Calculated properties

C4H4BBr in P21212
functional: G0W0 from r2SCAN
calculated difference between the direct and fundamental G0W0 band gaps without excitonic effects: 0.05 eV

CaHgTi2O6 in R3
functional: G0W0 from r2SCAN
calculated difference between the direct and fundamental G0W0 band gaps without excitonic effects: 0.00 eV

MoO3 in P31m
functional: G0W0 from r2SCAN
calculated difference between the direct and fundamental G0W0 band gaps without excitonic effects: 0.38 eV